Computed values

β-Ga2O3, Ca replacing Ga, charge 0, spin 1/2, on the Ga site with 6 O at a mean 2.00 Å, about C1 symmetry, nucleus: O with 3 Ga at 1.84 to 1.97 Å, 2.81 Å from the atom with the most spin by r²SCAN on HSE06 geometries -> ¹⁷O CQ 3.55 MHz, net unpaired spin inside the atomic Voronoi polyhedron 0.092 electrons
hafnium zirconium oxide (HfZrO4) (Pc), W replacing Hf next to La replacing Zr, polar orthorhombic phase, Hf and Zr in alternate (001) planes, charge 0, spin 1/2, about C1 symmetry, nucleus: O with 1 W at 1.94 Å, 1 Zr at 2.24 Å and 1 Hf at 2.25 Å, 1.94 Å from the atom with the most spin by r²SCAN on HSE06 geometries -> ¹⁷O CQ 3.69 MHz, net unpaired spin inside the atomic Voronoi polyhedron 0.062 electrons
monoclinic HfO2 (P2_1/c), Nb replacing Hf next to N replacing O, charge +1, spin 1/2, on the O site with 3 Hf at a mean 2.08 Å, about C1 symmetry, nucleus: O with 3 Hf at 2.04 to 2.13 Å, 2.79 Å from the atom with the most spin by PBEsol on HSE06 geometries (remark: this charge is never the stable one; the sign means little, as η is near 1) -> ¹⁷O CQ 0.69 MHz
sapphire (Al2O3), O vacancy defect next to La replacing Al, charge -1, spin 1/2, about C1 symmetry, nucleus: O with 4 Al at 1.86 to 2.06 Å, 2.9 Å from the atom with the most spin by r²SCAN on HSE06 geometries -> ¹⁷O CQ 2.65 MHz, net unpaired spin inside the atomic Voronoi polyhedron 0.024 electrons
baddeleyite (O2Zr), Ta replacing Zr next to N replacing O, charge -1, spin 1/2, on the O site with 4 Zr at a mean 2.21 Å, about C1 symmetry, nucleus: O with 2 Zr at 2.07 to 2.14 Å and 1 Ta at 2.10 Å, 2.1 Å from the atom with the most spin by r²SCAN on HSE06 geometries -> ¹⁷O CQ -1.29 MHz, net unpaired spin inside the atomic Voronoi polyhedron 0.015 electrons
tetragonal rutile O2Sn, Y replacing Sn, charge +1, spin 1, about C2v symmetry, nucleus: O with 2 Sn at 2.04 Å and 1 Y at 2.18 Å, 3.01 Å from the atom with the most spin, mean of 2 alike by DD-PBE0 on HSE06 geometries (remark: the sign means little, as η is near 1) -> ¹⁷O CQ 4.68 MHz
bixbyite In2O3 (Ia-3), Zn replacing In next to N replacing O, charge +1, spin 1/2, on the In site with 6 O at a mean 2.19 Å, about C1 symmetry, nucleus: O with 1 Zn at 2.02 Å and 3 In at 2.13 to 2.24 Å, 3.16 Å from the atom with the most spin by r²SCAN on HSE06 geometries -> ¹⁷O CQ -1.97 MHz, net unpaired spin inside the atomic Voronoi polyhedron 0.024 electrons
zircon-type HfO4Si, Ti replacing Hf next to P replacing Si, charge 0, spin 1/2, about C2v symmetry, nucleus: O with 1 Si at 1.62 Å, 1 Hf at 2.10 Å and 1 Ti at 2.14 Å, 2.14 Å from the atom with the most spin, mean of 2 alike by PBEsol on HSE06 geometries (remark: the sign means little, as η is near 1) -> ¹⁷O CQ -2.47 MHz
zincite (OZn), Mo replacing Zn, charge +3, spin 1/2, about Cs symmetry, nucleus: O with 3 Zn at 1.95 to 1.98 Å and 1 Mo at 2.16 Å, 2.16 Å from the atom with the most spin by PBEsol on HSE06 geometries (remark: the sign means little, as η is near 1) -> ¹⁷O CQ 0.22 MHz
O4SiZr (I4_1/amd), P replacing Si next to N replacing O, charge -1, spin 1/2, about C1 symmetry, nucleus: O with 1 Si at 1.61 Å and 2 Zr at 2.19 to 2.22 Å, 2.22 Å from the atom with the most spin by HSE06 (remark: this charge is never the stable one; the sign means little, as η is near 1) -> ¹⁷O CQ -2.74 MHz, EFG asymmetry parameter η 0.95
alpha-quartz GeO2 (P3_121), O vacancy defect next to Y replacing Ge, charge 0, spin 1/2, about C1 symmetry, nucleus: O with 2 Ge at 1.76 to 1.78 Å, 2.57 Å from the atom with the most spin by r²SCAN on HSE06 geometries (remark: this charge is never the stable one) -> ¹⁷O CQ -6.60 MHz, net unpaired spin inside the atomic Voronoi polyhedron 0.086 electrons
cubic O3Y2 (Ia-3), Ca replacing Y next to Ca replacing Y, charge -1, spin 1/2, on the Y site with 6 O at a mean 2.28 Å and the Y site with 6 O at a mean 2.28 Å, about C1 symmetry, nucleus: O with 3 Y at 2.25 to 2.28 Å and 1 Ca at 2.31 Å, 2.93 Å from the atom with the most spin by r²SCAN on HSE06 geometries (remark: this charge is never the stable one) -> ¹⁷O CQ -1.09 MHz, net unpaired spin inside the atomic Voronoi polyhedron 0.075 electrons
magnesium oxide (MgO) (Fm-3m), Ga replacing Mg next to Ga replacing Mg, charge +1, spin 1/2, about C2v symmetry, nucleus: O with 1 Ga at 2.07 Å and 5 Mg at 2.09 to 2.13 Å, 2.07 Å from the atom with the most spin, mean of 2 alike by r²SCAN on HSE06 geometries (remark: this charge is never the stable one) -> ¹⁷O CQ -1.76 MHz, net unpaired spin inside the atomic Voronoi polyhedron 0.066 electrons
A-La2O3, Zr replacing La next to N replacing O, charge +1, spin 1/2, on the O site with 6 La at a mean 2.73 Å, about C1 symmetry, nucleus: O with 1 Zr at 2.13 Å and 3 La at 2.46 to 2.58 Å, 2.65 Å from the atom with the most spin by r²SCAN on HSE06 geometries (remark: this charge is never the stable one) -> ¹⁷O CQ -1.11 MHz, net unpaired spin inside the atomic Voronoi polyhedron 0.079 electrons
indium gallium zinc oxide (InGaZnO4) (P2/m), Mg replacing Zn next to Li replacing Zn, Ga and Zn ordered in rows, charge 0, spin 1/2, about C1 symmetry, nucleus: O with 2 Ga at 1.86 to 2.11 Å and 2 Zn at 2.03 to 2.04 Å, 2.65 Å from the atom with the most spin by r²SCAN on HSE06 geometries -> ¹⁷O CQ -2.59 MHz, net unpaired spin inside the atomic Voronoi polyhedron 0.063 electrons
rutile TiO2 (P42/mnm), Ir on Ti's site, charge +3, spin 1, about D2h symmetry, nucleus: O with 1 Ir at 1.89 Å and 2 Ti at 2.10 Å, 1.89 Å from the atom with the most spin, mean of 2 alike by r²SCAN on HSE06 geometries (remark: the ground state is unsure) -> ¹⁷O CQ 3.37 MHz, net unpaired spin inside the atomic Voronoi polyhedron -0.041 electrons
quartz (O2Si) (P3_221), Ag replacing Si, charge +1, spin 1, about C1 symmetry, nucleus: O with 2 Si at 1.60 to 1.62 Å, 2.54 Å from the atom with the most spin by r²SCAN on HSE06 geometries (remark: a lower, rearranged state exists; may be spin-contaminated) -> ¹⁷O CQ -4.60 MHz, net unpaired spin inside the atomic Voronoi polyhedron 0.097 electrons